Computed values

rev-vdW-DF2 gives a lone Co adatom on Ti-terminated TiN(111) with nothing else adsorbed (remark: functionals disagree on its spin) a closest Ti separation at the diffusion saddle point (lowest-barrier hop) of 2.26 Å, a Δz from the clean surface's topmost atom, at the saddle point of the hop with the lowest activation energy of 1.72 Å, a net Bader charge at the saddle point of the lowest-energy hopping path of -0.86 e and a magnitude of the adatom's Hirshfeld spin moment at the transition state of the lowest-barrier hop of 0.88 μ_B.